Simulation summary

compound, symmetry, case, theory, remark, result
amorphous In-Ga-Zn oxide (In:Ga:Zn = 4:1:1), -, "O atom (bonded to 2 In and 1 Ga at 1.84 to 2.17 Å), defect-free, quenched sample 2", HSE06 on r2SCAN geometries, such values missed their lab check; a learned potential made the glass, electric quadrupole coupling constant C_Q of the O-17 nucleus -4.13 MHz
gas-phase abstraction Ir(EtCp)(cod) + OH → Ir(cyclo[C(CHCH3)CHCHCHCH])(cod) + H2O, -, "cod: 1,5-cyclooctadiene", ωB97X-D3(BJ), -, "entropy of the doublet transition state relative to the separated reactants at 298 K and 1 bar -144.1 J/(mol K); ΔZPE‡ (doublet, relative to separated reactants) -2.9 kJ/mol"
beta-Ga2O3, -, "Cr atom occupying a Ga lattice site, Ga site with 6 O ligands, mean bond length 2.00 Å, net spin moment 2 μB when the charge is +1 and 3 μB when it is 0", HSE, the host also self-traps holes; such energies were too low in their lab check, "vertical PL energy, valence band hole captured by the defect at q = 0 0.29 eV; vertical optical transition energy for hole ionization at q = +1 2.18 eV"
vacuum-separated Hf0.5Zr0.5O2 (010) slab containing 6 cation planes and constructed from the non-centrosymmetric orthorhombic structure (space group Pca2_1), -, "[001] polar axis, layer-by-layer Hf/Zr ordering, biaxial strain ε = +3%, adsorbate-free", one-shot HSE06 on r2SCAN+rVV10 orbitals and geometries, this method missed its lab check; the k-mesh can miss a band edge, ionisation energy I from bulk Ev (mean of top and bottom faces) 8.68 eV
amorphous In-Ga-Zn oxide (In:Ga:Zn = 2:1:1), -, "O atom (bonded to 2 In and 2 Zn; 3.46 Å from the defect) at an O vacancy (charge 0; the missing O was bonded to 4 In; nearest metals In at 1.9 Å, In at 2.2 Å, In at 2.6 Å, In at 2.7 Å and Zn at 3.2 Å)", r²SCAN, not checked against measurements; a learned potential made the glass; with the core hole its sign may differ, "O 1s BE shift (initial state only) vs. mean O BE of the defect-free film -0.11 eV; initial-state contribution to the O 1s binding energy shift, referenced to the same atom with no defect present -0.19 eV"
polar Pca2₁ phase of HfO2 with 18.8 cat.% Sm and compensating vacancies on 4.69% of O sites, -, "zero pressure, one Hf26Sm6O61 SQS", r2SCAN+rVV10, the polar phase is strongly distorted, Born effective charge Z* of Sm (average) 4.07 e; Born effective charge Z* of Hf (average) 5.13 e; Born effective charge Z* of O (average) -2.59 e
amorphous In-Zn-O with In:Zn = 1:2, -, O atom (of those within 4 Å) whose 1s level changes most at interstitial H (charge -1), HSE06 ΔSCF on r2SCAN geometries, "not checked against measurements; a learned potential made the glass; without the cell's charged background, about 0.2 eV higher per unit of positive charge; some sites may ionize in a larger cell; some sites aren't minima in HSE06; some sites include a lasting rearrangement of the glass; most sites probably have a lower form", "O 1s XPS binding-energy shift from the element's mean in the defect-free film (8-site average) -0.10 eV; XPS binding-energy shift of O 1s from the oxygen average in the defect-free film (lowest value among 8 sites) -0.53 eV; highest O 1s core-level shift among 8 sites, relative to the mean O 1s binding energy of the defect-free film 0.34 eV"
CH3OH on acac-precovered Rh(111) (1.9 acac/nm²), -, "1.57 nm² cell, acac: acetylacetonate", RPBE//rev-vdW-DF2, the same calculation in rev-vdW-DF2 missed its lab check on clean surfaces; the clean surface's cell may differ in width, change in adsorption energy relative to the clean surface (positive = weaker binding) -0.02 eV
OH-terminated amorphous HfO2 (6.7 OH nm⁻²), -, "reaction HfCl4 → HfCl3* + Cl* at a full inhibitor layer of acetic acid (bound by AcOH + OH* → C2H3O2* + H2O; 6.7 per nm²), slab cell with a surface area of 1.19 nm²", rev-vdW-DF2//r2SCAN+rVV10, "not checked against measurements; from a constrained structure, not a true saddle; one patch of a glass that a learned potential made; other bonds change too", "ΔE‡ relative to the separated reactants 3.12 eV; activation barrier from the adsorbed state 4.48 eV; change in transition-state energy due to the inhibitor (inhibited − uninhibited, most favorable site on each) 4.88 eV"
one Ru atom on free-standing monolayer h-BN with a divacancy, -, "where it lands, in a periodic sheet of 70 atoms", r2SCAN+rVV10, -, E_HOMO − E_vac (atom side) -4.72 eV; LUMO energy relative to the vacuum level on the atom's side -3.38 eV
H interstitial near the nitrided SiO2/4H-SiC interface on the polar faces, -, "1.0 Å into the 4H-SiC from interface 1, the Si face, (0001), of 4H-SiC against nitrided SiO2, bonded to 1 C + 1 Si at charge +1, bonded to 2 Si at charge -1", r²SCAN, one site in one model; a metastable level in HSE06; the same calculation in HSE06 missed its lab check, "Et − Ev (+1/0), 4H-SiC 1.77 eV"
an isolated pair of neutral Kr and Cs atoms, -, "lowest electronic state found, head-on collision, by centre-of-mass energy", scalar-relativistic CCSD(T), not checked against measurements, distance of closest approach at 1000 eV 0.699 Å; distance of closest approach at 3000 eV 0.4897 Å
bare Mo(110), -, "O atom (bonded to C, and to 2 Mo of the surface) of intact adsorbed CO, coverage 0.89 per nm²", r2SCAN ΔSCF on r2SCAN+rVV10 geometries, -, BE(O 1s) relative to the Fermi edge with single-line experimental calibration 531.64 eV
Ru(0001) with 1 ML of H in fcc sites, -, "C atom (in C6H16N, which has no bond to the surface; bonded to 2 H, N and C; one of 3 alike) of reacted NEt3 (turned into C6H16N (with H from the slab, with no bond to the surface)), adsorption density 0.99 nm⁻²", r2SCAN on r2SCAN+rVV10 geometries, other products may be lower, Bader effective charge of carbon in the ground state 0.31 e
RuAl, Pm-3m, "step along [1-10] on the (110) surface, unreconstructed, one layer high, from the vicinal (2 2 -1) surface with terraces 6.0 Å wide, lowest-energy edge termination in PBEsol at midway chemical potentials, whose least coordinated atom is Al with 7 neighbours, with 0.5 more Al atoms per period than the crystal and its terraces would have", RPBE on rescaled PBEsol geometries, the same calculation in r2SCAN+rVV10 missed its lab check, ledge energy per edge period with μ at the mean of its pure-element bounds 201 meV; step formation energy β per unit length (chemical potentials halfway between the elemental limits) 47.1 meV/Å; formation energy per step period at the chemical potential of elemental ruthenium 516 meV; formation energy per step period at the chemical potential of elemental aluminum -113 meV
the Mo vacancy on Mo/Si-terminated A15 Mo3Si(211), -, "ideal cut, lowest-energy termination", RPBE + transition-state theory with r2SCAN vibrations, the same calculation in r2SCAN missed its lab check on pure metals' adatoms; this ideal face wouldn't be stable in equilibrium, "log₁₀(D⊥ / cm² s⁻¹) of the defect at 300 °C, perpendicular to [01-1] -17.0; log10(δD_s / cm³ s⁻¹) at 100 °C across [01-1], stoichiometric crystal -40.1; log10(δD_s / cm³ s⁻¹) at 300 °C across [01-1], stoichiometric crystal -29.3; log10(δD_s / cm³ s⁻¹) at 400 °C across [01-1], stoichiometric crystal -26.2"
TiZrPb2O6, R3m, "Hf atom occupying a Zr lattice site, using elemental reference phases for the atomic chemical potentials", r2SCAN with HSE06 band edges, not checked against measurements, "defect formation energy with EF halfway between the VBM and CBM -0.22 eV; energetically most favorable charge state, Fermi level halfway between VBM and CBM 0.00 e"
aq. reaction producing CH4 + SiF4 from SiF3(CH3) + HF, -, "1 molar in pure water, molecules treated as undissociated, explicit solvent omitted", LC-ωPBE-D3(BJ)/SMD//B3LYP-D4, checked against only a few measurements; the continuum hydrates HF too weakly, reaction free energy at 25 °C -85.7 kJ/mol
Al3Ta, I4/mmm, "0.2 at.% excess Al, D022 structure", PBEsol + dilute-defect thermodynamics, the same calculation in r2SCAN missed its lab check on diffusion in compounds; a lower path may exist, effective activation energy for divacancy-mediated diffusion along the c axis at 300 °C (formation + migration) 5.35 eV
4H-SiC(11-20) with H on all other sites, -, "reaction B(CH3)3(g) → B(CH3)2* + CH3* (dissociative adsorption; B(CH3)2 goes to the C atom and CH3 to the Si atom) at two bonded surface atoms (bare Si and bare C), lateral cell area of 1.07 nm²", HSE06-D3(BJ)//r2SCAN+rVV10, r2SCAN+rVV10 missed its lab check on barriers, "activation energy from the adsorbed state 0.22 eV; ΔETS with reactants at infinite separation as reference -0.34 eV; reverse reaction barrier 1.92 eV; Ea,overall (largest energy increase from any state to a later one) 0.22 eV"
SiO2-covered Si3N4 (model 2), -, N atom (bonded to 3 Si at 1.74 to 1.79 Å; 2.7 Å into the amorphous Si3N4 from the interface) in a stack, r2SCAN ΔSCF on HSE06 geometries, atoms' shifts narrowly missed their lab check; one small model of the interface, N 1s core-level shift with respect to the mean binding energy in the a-Si3N4 interior 0.21 eV
amorphous Ga-Zn-O with Ga:Zn = 1:2, -, "O atom (neighbours Ga at 1.85 Å (which has 4 O), Zn at 1.94 Å (4 O), Zn at 2.08 Å (4 O), Zn at 2.24 Å (4 O); 2.65 Å from the defect) at interstitial H (charge -1; as H on metal; nearest metals Zn at 1.6 Å, Zn at 1.7 Å, Zn at 2.9 Å, Ga at 3.0 Å and Zn at 3.2 Å)", HSE06 on r2SCAN geometries, such values missed their lab check; a learned potential made the glass; usually not the lowest form at this charge, electric quadrupole coupling constant C_Q of the O-17 nucleus -2.77 MHz; quadrupolar asymmetry parameter ηQ 0.59
free-standing single layer of 1T-PtSe2 with one adsorbed selenium atom, -, -, r2SCAN+rVV10, depends on the cell's size; such values missed their lab check, acceptor ionization energy (0/-) 1.93 eV; trap depth Ec − Et (0/-) -0.35 eV; ε(0/-1) vs. vacuum -4.02 eV
binding of HF to [ReO3(OH)(H2O)] in water to give [ReO3F(H2O)2], -, -, r2SCAN-D4/SMD//B3LYP-D4 with no outer waters, "not checked against measurements, and ωB97M-V/SMD's mean absolute error on binding constants is 8.1 log units", log_10 K (25 °C) 3.9